Within HSE, Au substituting for Ag in Sr7Ag3 [P63mc] (1 in 12) is found to have a substitution energy E$_{sub}$ of -1.0 eV.